PF3 adsorbed on Rh(111) precovered with 3.0 PF3 per nm², 1.01 nm² cell / rev-vdW-DF2 / nearest surface Rh distance from adsorbate P: 2.14 Å / F–P bond length in the adsorbate: 1.58 Å